Q: What does GGA-PBEsol give for SiGe4C3 (I-42m)?
A: The ΘD (elastic) is 618.4 K.

Q: What does MS0 give for Hf2V3Co (R-3m)?
A: The mean density of states in a window of roughly ±0.4 eV centred on EF is 0.950 states/eV per atom.